Within r²SCAN+U+rVV10, ZrSiO3 (R-3) is found to have a formation energy of -2.82 eV atom⁻¹.